{"formula": "K2Li2SrF7", "sg": "C2/m", "xc": "DFT (r2SCAN)", "electron effective mass in a direction tilted 19 degrees from the c axis [m0]": 20, "b-axis electron effective mass [m0]": 25}